Calculated properties

Task: estimate the PBEsol result for an Ag_Fe center in MnFe2Co3Ni6 (P2/m) (1 out of 4).
Answer: substitution energy E_sub 1.6 eV